According to DFT-LDA, an isolated sheet of AsNbS4 (Cm, #8) (1L) (remark: doubtful) has a mean density of states in a window of roughly ±0.2 eV centred on EF of 0.143 states/eV per atom.
According to GGA-PBEsol, NbTaCN (Pmm2, #25) has a mean density of states in a window of roughly ±0.2 eV centred on EF of 0.382 states/eV per atom.
At the GGA-PBE level, the (0001) surface plane of Pb2W (P6_222, #180) (7.6 Å thin film) shows a mean density of states in a window of roughly ±0.2 eV centred on EF of 1.344 states/eV per atom.
At the DFT-LDA level, a (010)-cut slab of AuSe (gold monoselenide) (film thickness ~8 Å) shows a mean density of states in a window of roughly ±0.2 eV centred on EF of 0.280 states/eV per atom.
According to GGA-PBEsol, Nb2CN (R-3m, #166) has a mean density of states in a window of roughly ±0.2 eV centred on EF of 0.311 states/eV per atom and an average Fermi velocity of 7.243 10⁵ m/s.
At the WC level, the (11-20) surface plane of Ag (silver) (R-3m, #166) (5.7 Å thin film) shows a mean density of states in a window of roughly ±0.2 eV centred on EF of 0.374 states/eV per atom.
At the r2SCAN+rVV10 level, HfTiSe2Te2 (Pm) shows a mean density of states in a window of roughly ±0.2 eV centred on EF of 0.278 states/eV per atom.
At the DFT-LDA level, 3R-tantalum disulfide shows a mean density of states in a window of roughly ±0.2 eV centred on EF of 0.725 states/eV per atom and an average Fermi velocity of 2.869 10⁵ m/s.
At the r2SCAN+rVV10 level, NbAlN2 (R-3m, #166) shows a mean density of states in a window of roughly ±0.2 eV centred on EF of 0.215 states/eV per atom.
According to DFT-LDA, a sheet of NbSn2Se6 (C2/m) (1 layer) has a mean density of states in a window of roughly ±0.2 eV centred on EF of 0.249 states/eV per atom.
According to rSCAN, a (0001)-cut slab of Bi (bismuth) (film thickness ~8 Å) has a mean density of states in a window of roughly ±0.2 eV centred on EF of 0.102 states/eV per atom.
At the GGA-PBE level, a (010)-cut slab of NiCoSi2 (roughly 12 angstroms thick, using the ordered phase's crystallographic axes, outermost cobalt atoms replaced by platinum) shows a mean density of states in a window of roughly ±0.2 eV centred on EF of 0.408 states/eV per atom.
According to optB88-vdW, the (110) surface plane of α-tantalum (13.9 Å thin film) has a mean density of states in a window of roughly ±0.2 eV centred on EF of 1.268 states/eV per atom.
At the GGA-PBEsol level, the (100) surface plane of W2TaSi6 (C2/m, #12) (4.0 Å thin film) shows a mean density of states in a window of roughly ±0.2 eV centred on EF of 0.918 states/eV per atom.
At the PBE+rVV10L level, the (110) surface plane of ordered W0.6Mo0.4 (C2/m, #12) (8.4 Å thin film) shows a mean density of states in a window of roughly ±0.2 eV centred on EF of 0.744 states/eV per atom.
At the PW91 level, the (100) surface plane of WTa (C2/m, #12) (6.4 Å thin film) shows a mean density of states in a window of roughly ±0.2 eV centred on EF of 1.167 states/eV per atom.
At the LDA (VWN) level, the (111) surface plane of bcc tungsten (7.3 Å thin film) shows a mean density of states in a window of roughly ±0.2 eV centred on EF of 0.869 states/eV per atom.
At the r²SCAN level, the (001) surface of ScAu2 (I4/mmm) (4.4 Å film) shows a mean density of states in a window of roughly ±0.2 eV centred on EF of 0.734 states/eV per atom.
According to PBEsol+SOC, a (100) film of Au5Ag (about 14 Å thick ({111} on the underlying cubic axes), with Pt for the outermost Au) (remark: doubtful) has a mean density of states in a window of roughly ±0.2 eV centred on EF of 0.646 states/eV per atom.
According to GGA-PBEsol, the (001) surface plane of bct indium (6.8 Å thin film) has a mean density of states in a window of roughly ±0.2 eV centred on EF of 0.546 states/eV per atom.
According to r2SCAN+SOC, a (11-20)-cut slab of Ta2BP (roughly 8 angstroms thick, using the ordered phase's crystallographic axes, outermost boron atoms replaced by gallium) has a mean density of states in a window of roughly ±0.2 eV centred on EF of 0.574 states/eV per atom.
According to PBE+D3(BJ), the (101) surface plane of CuO (cupric oxide) (P4_2/mmc, #131) (7.7 Å thin film) has a mean density of states in a window of roughly ±0.2 eV centred on EF of 0.720 states/eV per atom.
At the GGA-PBEsol level, the (001) surface of Fe2CoNi (Cmcm) (4.0 Å film) shows a mean density of states in a window of roughly ±0.2 eV centred on EF of 0.822 states/eV per atom, a spin polarisation near the Fermi level of -63.16 % and a maximum local spin moment of 2.844 Bohr magnetons.
According to rVV10, an isolated sheet of GaIn2Se4 (P3m1, #156) (1L) has a mean density of states in a window of roughly ±0.2 eV centred on EF of 0.433 states/eV per atom.